Simulation summary

## AgGaS2 (I4/mcm), (321) surface
r2SCAN meta-GGA results
surface energy: 0.2 J/m2

## AgScS₂(001) slab (#109)
r2SCAN meta-GGA results
remark: perhaps lowered by a distortion
surface energy: 0.5 J/m2